First-principles data

- monoclinic nickel diphosphide, +1.5% biaxial strain in the (010) plane: GAM lowest optical phonon at the zone centre (negative if imaginary) 125.6 cm⁻¹